DFT results

Crystal	Space group	System	Method	Remark	log10 of the equilibrium concentration of dissolved S in atoms per host atom at 100 °C	log10 of the equilibrium concentration of dissolved S in atoms per host atom at 400 °C	log10 of the equilibrium concentration of dissolved S in atoms per host atom at 800 °C
cubic Mo (molybdenum)	Im-3m, no. 229	S at a vacancy trap site, vacancies in equilibrium, under 1 bar of S2, if no compound forms	RPBE on rescaled r²SCAN geometries	not checked against measurements	-15.6	-10.1	-7.5